First-principles data

PET-OMAD-S+D3(BJ) (machine-learned potential) run on WSeS (space group C2/m) finished: relative energy vs. the C2/m ordering with 65% heteroatomic pairs = 8.162 meV per atom